DFT results

WSeTe [No. 164], P3̄m1-type order, 14% pairs of dissimilar atoms by DFT-LDA (remark: doubtful: it includes the strain energy of another functional's geometry) -> ΔE relative to the P6̄m2 ordered structure (0% unlike pairs) -0.473 meV per atom